| formula | symmetry | functional | remark | result | measured |
|---|---|---|---|---|---|
| Al6MoTi | P4/mmm, no. 123 | r2SCAN | - | volume 15 Å3/atom | - |
| Ca(001) coating on NaCl(110) | - | r²SCAN+rVV10 | - | interfacial spacing d 2.93 Å | - |
| NiCo3 | Pm-3m, no. 221 | r2SCAN | - | computed bandgap 0.0 eV | - |
| Ag(001) on LaScO3(100) (orthorhombic perovskite structure) | - | r²SCAN+rVV10 | - | interfacial spacing d 2.27 Å | - |
| Pt2Te3(0001) (R-3m) on a Cu(111) (Fm-3m) substrate | - | r²SCAN+rVV10 | - | work of separation W_sep 1.37 J/m2; shortest distance across the interface 2.50 Å; contact potential V_c -0.357 eV | - |
| RbLaS2(10-14) (R-3m) grown on CuInSe2(110) (I-42d) | - | r²SCAN+rVV10 with HSE06 band edges | - | E_v(film) - E_v(substrate) -0.798 eV; E_c(film) - E_c(substrate) 1.89 eV | - |
| Zn(0001) coating on quartz-structured SiO2(0001) | - | r²SCAN+rVV10 | - | interfacial spacing d 3.38 Å | - |
| Ru on SiGe(110) | - | r²SCAN with HSE06 band edges | - | electron barrier height 0.777 eV; hole barrier height 0.257 eV | - |
| TiN/AlAs(110) stack | - | r2SCAN | - | interfacial energy γ 1.94 J/m2 | - |
| MoS2(0001) (P63/mmc) grown on VFeSb(110) (F-43m) | - | r²SCAN+rVV10 with HSE06 band edges | - | E_v(film) - E_v(substrate) 0.0469 eV; E_c(film) - E_c(substrate) 0.0482 eV | - |
| LaSe(100) (Fm-3m) on a Ta5N6(0001) (P63/mcm) substrate | - | r²SCAN+rVV10 | - | work of separation W_sep 1.69 J/m2; shortest distance across the interface 2.53 Å; contact potential V_c -1.70 eV | - |
| Cu(001) on MgO(110) (rock salt structure) | - | r²SCAN+rVV10 | this method failed a lab check: a work of adhesion's change between two substrates | work of separation W_sep 1.83 J/m2; work of adhesion (limited to the metal's work of cohesion) 1.83 J/m2; Young contact angle θ_Y 95.4 deg | Cu on MgO: work of adhesion = 1.92 J/m² ((100) face, 298 K, solid Cu film, assumes film roughness factor 1.14, adsorption calorimetry) |